Computed values

[HSE06-D3(BJ)//r2SCAN+rVV10] Si(100)-(2×1), with one F on each dimer atom, etch step (*Si)2(*SiF)Si• + CHF3(g) → (*Si)2(*SiF)SiF + CHF2(g) (the dangling bond taking F from CHF3), 1.18 nm² cell (remark: this method missed its lab check on barriers; its electronic state is in doubt; semilocal DFT tends to lower or remove radicals' barriers): activation barrier (from the adsorbed state) = 1.16 eV, transition-state energy (relative to the separated reactants) = 0.93 eV, reverse barrier (from the adsorbed products) = 1.29 eV, overall barrier (largest rise from any state to a later one, desorption included) = 1.16 eV
[HSE06-D3(BJ)//r2SCAN+rVV10] H-passivated Si0.5Ge0.5(001)-2×1, except at the reaction site, pseudomorphic to Si with −2.0% in-plane strain, reaction Cl* + H* → HCl(g) (recombinative desorption) at the two atoms of one dimer (Si-Cl and Ge-H), 2.36 nm² cell (remark: r2SCAN+rVV10 missed its lab check on barriers; no saddle was found; one random arrangement of the alloy): activation barrier = 2.59 eV
[RPBE//r2SCAN+rVV10] hydrogen-passivated germanium (110) surface outside the reaction site, reaction Si4H10(g) → Si2H5* + Si2H5* (dissociative adsorption) at two bonded surface atoms (bare Ge and bare Ge), 1.36 nm² cell (remark: r2SCAN+rVV10 missed its lab check on barriers): activation barrier (from the adsorbed state) = 1.02 eV, transition-state energy (relative to the separated reactants) = 1.43 eV, reverse barrier = 1.87 eV, overall barrier (largest rise from any state to a later one) = 1.43 eV
[HSE06-D3(BJ)//r2SCAN+rVV10] a-WO3 surface (4.1 OH nm⁻²) representing the native oxide of tungsten, reaction OH* + H2 → H* + H2O, 1.46 nm² cell (remark: r2SCAN+rVV10 missed its lab check on barriers; from a constrained structure, not a true saddle; one patch of a glass that a learned potential made): activation barrier (from the adsorbed state) = 1.66 eV, transition-state energy (relative to the separated reactants) = 1.53 eV
[ωB97M-V//r2SCAN+rVV10] amorphous Al2O3 with 7.2 OH per 100 Å² of surface, reaction C5H15N2OSi* + H* → C5H16N2OSi at a full inhibitor layer of tris(dimethylamino)(methyl)silane (bound by SiMe(NMe2)3 + H* → SiC5H15N2* + C2H7N; 1.8 per nm²), 1.11 nm² cell (remark: r2SCAN+rVV10 missed its lab check on layers' densities and losses; one patch of a glass that a learned potential made; the slab has a lower form): activation barrier = 0.86 eV, reaction energy (to the adsorbed products) = 0.69 eV, reaction energy (to the separated products) = 2.00 eV, desorption energy of the gaseous product = 1.31 eV
[HSE06-D3(BJ)//r2SCAN+rVV10] amorphous Ta2O5 with 4.7 OH per 100 Å² of surface, reaction Si(nPr)(OMe)3 → Si(nPr)(OMe)2* + OMe* (Si(nPr)(OMe)3 = trimethoxy(propyl)silane), 1.27 nm² cell (remark: r2SCAN+rVV10 missed its lab check on barriers; one patch of a glass that a learned potential made; the slab has a lower form): activation barrier (from the adsorbed state) = 0.86 eV, transition-state energy (relative to the separated reactants) = -0.85 eV
[HSE06-D3(BJ)//r2SCAN+rVV10 with a CCSD(T) cluster correction] (101) face of α-cristobalite (SiO2) bearing 4.9 single silanols (≡Si–OH) per square nanometre, reaction O-SiHMe2* + H → O-SiHMe(CH2)* + H2 (hydrogen abstraction by a radical; following O-H* + SiH2Me2 → O-SiHMe2* + H2; the grafted Si is bonded to one O of the surface), 1.63 nm² cell (remark: not checked against measurements): activation barrier (from the adsorbed state) = 0.53 eV, transition-state energy (relative to the separated reactants) = 0.49 eV, reverse barrier (from the adsorbed products) = 0.58 eV, overall barrier (largest rise from any state to a later one, desorption included) = 0.53 eV
[r2SCAN+rVV10] amorphous InGaZnO4 with 6.9 OH per nm², reaction C4H9S* → C4H8 + S* + H* at a full inhibitor layer of butanethiol (bound by BuSH + OH* → C4H9S* + H2O; 5.2 per nm²), 1.16 nm² cell (remark: this method missed its lab check on layers' densities and losses; one patch of a glass that a learned potential made; other bonds change too; the slab has a lower form): activation barrier = 2.03 eV, reaction energy (to the adsorbed products) = 0.37 eV, reaction energy (to the separated products) = 0.78 eV, desorption energy of the gaseous product = 0.41 eV